Calculated properties

AgCd₂InSe₄ [Cm]
functional: r2SCAN+rVV10
bulk modulus: 50 GPa

Mn3Pd20P6 [Fm-3m], (110) surface
functional: DFT-r2SCAN
surface energy γ: 1.4 J/m2